Computed values

Q: What does LDA give for t-ZrO2:Sc (P42/nmc) with 6.25% Sc on the cation sublattice and 1.56% charge-compensating V_O on the O sublattice (relaxed lattice parameters and positions (zero stress), one Zr30Sc2O63 SQS, no configurational averaging) (remark: not checked against measurements)?
A: The shortest edge of the pseudocubic cell is 5.028 Å, the middle edge of the pseudocubic cell is 5.028 Å and the longest edge of the pseudocubic cell is 5.090 Å.

Q: What does LDA give for tetragonal (P42/nmc) ZrO2 with uncompensated vacancies on 1.56% of the O sites (clamped to the polar phase's (111) plane at 0% biaxial strain, in its own lowest orientation, Zr32O63 cell) (remark: not checked against measurements)?
A: The shortest edge of the pseudocubic cell is 5.030 Å, the middle edge of the pseudocubic cell is 5.031 Å and the longest edge of the pseudocubic cell is 5.128 Å.

Task: estimate the LDA result for antipolar Pbca Hf0.5Zr0.5O2 co-doped with 12.5% La and 6.25% Ce on the cation sublattice and charge-compensated by 3.12% vacancies on the O sublattice (relaxed lattice parameters and positions (zero stress), one Hf13Zr13La4Ce2O62 SQS, no configurational averaging) (remark: not checked against measurements; the antipolar phase is strongly distorted).
Answer: shortest edge of the pseudocubic cell 5.103 Å, middle edge of the pseudocubic cell 5.127 Å and longest edge of the pseudocubic cell 5.214 Å

Task: estimate the r²SCAN result for non-polar orthorhombic (Pbcn) HfO2 with Zr on 75% of the cation sites, with the dopants filling adjacent cation planes in turn, normal to the polar phase's b axis (no applied stress or strain, modeled with a Zr24Hf8O64 cell).
Answer: shortest edge of the pseudocubic cell 4.968 Å, middle edge of the pseudocubic cell 5.230 Å and longest edge of the pseudocubic cell 5.727 Å

Q: What does r²SCAN+rVV10 give for antipolar orthorhombic (Pbca) ZrO2 with Mg on 9.38% of the cation sites and compensating vacancies on 4.69% of the O sites (stress-free, one quasi-random Zr29Mg3O61 cell) (remark: not checked against measurements)?
A: The shortest edge of the pseudocubic cell is 5.056 Å, the middle edge of the pseudocubic cell is 5.115 Å and the longest edge of the pseudocubic cell is 5.180 Å.

Task: estimate the LDA result for t-HfO2:Sc (P42/nmc) with 6.25% Sc on the cation sublattice and 1.56% charge-compensating V_O on the O sublattice (Hf30Sc2O63 SQS supercell, one configuration, matched to the polar phase's (001) plane at -1% biaxial strain, own lowest-energy orientation) (remark: not checked against measurements).
Answer: shortest edge of the pseudocubic cell 4.927 Å, middle edge of the pseudocubic cell 5.016 Å and longest edge of the pseudocubic cell 5.123 Å

Q: What does r²SCAN+rVV10 give for t-HfO2:La (P42/nmc) with 6.25% La on the cation sublattice and 1.56% charge-compensating V_O on the O sublattice (Hf30La2O63 SQS supercell, one configuration, matched to the polar phase's (001) plane at -3% biaxial strain, own lowest-energy orientation) (remark: not checked against measurements; the tetragonal cell is distorted, and is tetragonal only on average)?
A: The shortest edge of the pseudocubic cell is 4.892 Å, the middle edge of the pseudocubic cell is 5.106 Å and the longest edge of the pseudocubic cell is 5.211 Å.

Task: estimate the r²SCAN+rVV10 result for antipolar orthorhombic (Pbca) Hf0.5Zr0.5O2 with La on 6.25% of the cation sites and compensating vacancies on 1.56% of the O sites (clamped to the polar phase's (111) plane at +2% biaxial strain, in its own lowest orientation, one quasi-random Hf15Zr15La2O63 cell) (remark: not checked against measurements).
Answer: shortest edge of the pseudocubic cell 5.088 Å, middle edge of the pseudocubic cell 5.142 Å and longest edge of the pseudocubic cell 5.309 Å

Task: estimate the r²SCAN result for vacancy-compensated Y-doped ZrO2 (monoclinic, P21/c) with 12.5% Y on cation sites and 3.12% vacancies on O sites (Zr28Y4O62 SQS supercell, one configuration, matched to the polar phase's (001) plane at +2% biaxial strain, own lowest-energy orientation) (remark: not checked against measurements).
Answer: shortest edge of the pseudocubic cell 5.198 Å, middle edge of the pseudocubic cell 5.215 Å and longest edge of the pseudocubic cell 5.404 Å

Task: estimate the r²SCAN result for P21/c ZrO2 with 3.12% of the cations replaced by Sr and 6.25% by Ta (relaxed lattice parameters and positions (zero stress), one Zr29Ta2SrO64 SQS, no configurational averaging) (remark: not checked against measurements).
Answer: shortest edge of the pseudocubic cell 5.157 Å, middle edge of the pseudocubic cell 5.233 Å and longest edge of the pseudocubic cell 5.329 Å

Q: What does r²SCAN give for vacancy-compensated Dy-doped Hf0.5Zr0.5O2 (monoclinic, P21/c) with 18.8% Dy on cation sites and 4.69% vacancies on O sites (relaxed lattice parameters and positions (zero stress), one Hf13Zr13Dy6O61 SQS, no configurational averaging) (remark: not checked against measurements)?
A: The shortest edge of the pseudocubic cell is 5.207 Å, the middle edge of the pseudocubic cell is 5.231 Å and the longest edge of the pseudocubic cell is 5.353 Å.

Q: What does LDA give for monoclinic (P21/c) Hf0.5Zr0.5O2 with In on 12.5% of the cation sites and compensating vacancies on 3.12% of the O sites (stress-free, one quasi-random Hf14Zr14In4O62 cell) (remark: not checked against measurements)?
A: The shortest edge of the pseudocubic cell is 5.103 Å, the middle edge of the pseudocubic cell is 5.144 Å and the longest edge of the pseudocubic cell is 5.258 Å.